Calculated properties

compound	space group	case	theory	remark	¹¹⁵In nuclear quadrupole coupling constant [MHz]	asymmetry of the EFG tensor	Voronoi spin population of the atom [electrons]	site-projected net spin of s character (PAW sphere) [electrons]	l = 1 component of the spin population in the atom's PAW sphere [electrons]	d-orbital spin population in the atom's PAW sphere [electrons]
bixbyite In2O3	Ia-3	Te on O's site, charge +1, spin 1/2, about C1 symmetry, nucleus: In with 6 O at 2.12 to 2.25 Å, 4.24 Å from the atom with the most spin	hybrid DFT (HSE06)	this charge is never the stable one	153	0.64	0.007	0.003	0.003	0.003